First-principles data

compound; symmetry; case; theory; remark; result
Mn₂Fe₃Co₂ intermetallic; -; (110) slab, ≈11-Å-thick layer with the outermost Co substituted by Pd, indices in the ordered crystal's lattice basis; EV93; -; magnetic moment per atom 1.88 μB per atom
Hf₂MnRh intermetallic; P4/mmm; (110) facet, film thickness 8.9 Å; optB88-vdW; -; "DOS near EF (about ±0.2 eV) 0.771 states/eV per atom; spin polarization P close to the Fermi level -50.71 %; largest local spin magnetic moment μ_spin 2.165 μ_B"
UPt₃ intermetallic; P6₃/mmc; (0001) facet, film thickness 7.4 Å; rVV10; -; specific surface energy 1.58 J m-2
CuSn₄ intermetallic; P4/nbm; (100) facet, film thickness 9.4 Å; HSEsol+SOC; -; calculated band gap Eg 0.00 eV
MgVCo₂ intermetallic; P4/mmm; neutral Co_V, relative to the pure elements, supercell of 32 atoms; r²SCAN; doubtful; defect formation enthalpy ΔHf 0.74 eV
Zn₂Cd₃Se₂Te₃(100); Imm2; film thickness 8.7 Å; optB88-vdW; doubtful: it includes the strain energy of another functional's geometry; specific surface energy 0.34 J m-2
K₂PdS₂ (potassium palladium sulfide); Cmc2₁; -; HSE06; -; "calculated largest Eg near the Fermi energy 2.300 eV; calculated highest occupied to lowest unoccupied eigenvalue gap 2.300 eV"
Ba₂Zn intermetallic; I4/mmm; (110) facet, film thickness 5.7 Å; HSE06; -; DOS near EF (about ±0.2 eV) 1.048 states/eV per atom
Hf₂Si (hafnium silicide); I4/mcm; -; r²SCAN; -; DOS near EF (about ±0.4 eV) 0.391 states/eV per atom
ordered Cs₀.₇₅K₀.₂₅Cl; Cmmm; neutral V_Cs (site 1 of 2), supercell size: 32 atoms; r²SCAN; -; "total magnetic moment per cell 1 μ_B; largest local spin magnetic moment μ_spin 0.103 μ_B"
RhOsSrBaO₆; R3; -; WC; -; "DOS near EF (about ±0.4 eV) 0.409 states/eV per atom; spin polarization P close to the Fermi level 29.12 %; largest local spin magnetic moment μ_spin 1.493 μ_B"
RhPCl₂; -; free-standing 2D crystal; MS1; doubtful; VBM depth below vacuum 7.21 eV
V4MoSn; Amm2; -; r²SCAN; -; cell volume per atom 14.8 A^3/atom
α-PbO2-type GeO₂; -; B_Ge, 1-in-8 replacement; WC; doubtful: it includes the strain energy of another functional's geometry; substitutional energy 1.43 eV
Ca4CdAg3; Im-3m; -; HSE06; -; "DOS near EF (about ±0.4 eV) 0.611 states/eV per atom; maximum phonon frequency at Γ (simulation cell) 188.3 cm⁻¹; excess enthalpy over a mechanical mixture of Pm-3m CaAg and Pm-3m CaCd 15.40 meV per atom"
Ir4Co; I4/m; -; r²SCAN; -; "DOS near EF (about ±0.2 eV) 0.845 states/eV per atom; spin polarization P close to the Fermi level -16.31 %; largest local spin magnetic moment μ_spin 1.907 μ_B"